Calculations on a Zn atom (bonded to 5 O; 3.78 Å from the defect) at interstitial H (charge -1; as a hydroxyl; nearest metals Ga at 2.3 Å, Zn at 2.4 Å, Ga at 2.6 Å, Ga at 2.7 Å and Zn at 2.8 Å) in amorphous Ga-Zn oxide (Ga:Zn = 1:2) with HSE06 on r²SCAN geometries (remark: such values missed their lab check; a learned potential made the glass; it may ionize in a larger cell; metals trap two of the electrons, and in HSE06 such forms are almost never as stable as charge +1) yield a quadrupole coupling C_Q of ⁶⁷Zn of 13.5 MHz.
With HSE06 on r²SCAN geometries, we obtain for a Zn atom (bonded to 4 O; 3.97 Å from the defect) at an O vacancy holding one H (charge -1; as H on metal; the missing O was bonded to 1 Ga and 3 Zn; nearest metals Zn at 1.5 Å, Ga at 1.7 Å, Zn at 2.0 Å, Zn at 2.3 Å and Ga at 3.4 Å) in amorphous In-Ga-Zn-O (In:Ga:Zn = 1:3:6) (remark: such values missed their lab check; a learned potential made the glass; metals trap two of the electrons, and in HSE06 such forms are almost never as stable as charge +1) a quadrupole coupling C_Q of ⁶⁷Zn of 23.8 MHz.
Calculations on a Zn atom (bonded to 4 O; 3.93 Å from the defect) at an O vacancy holding two H (charge 0; as two H on metals; the missing O was bonded to 4 Zn; nearest metals Zn at 1.6 Å, Zn at 2.1 Å, Zn at 2.1 Å, Zn at 2.7 Å and Zn at 3.5 Å) in amorphous Ga-Zn oxide (Ga:Zn = 1:5) with HSE06 on r²SCAN geometries (remark: such values missed their lab check; a learned potential made the glass; includes a lasting rearrangement of the glass) yield a quadrupole coupling C_Q of ⁶⁷Zn of -24.2 MHz.
With HSE06 on r²SCAN geometries, we obtain for a Zn atom (bonded to 3 O; to 4 O without the defect; 2.51 Å from the defect) at interstitial H (charge -1; as a hydroxyl; nearest metals Ga at 2.4 Å, Zn at 2.5 Å, Ga at 2.8 Å, In at 2.8 Å and Zn at 3.0 Å) in amorphous In-Ga-Zn-O (In:Ga:Zn = 1:4:1) (remark: such values missed their lab check; a learned potential made the glass; metals trap two of the electrons, and in HSE06 such forms are almost never as stable as charge +1) a quadrupole coupling C_Q of ⁶⁷Zn of 22.7 MHz.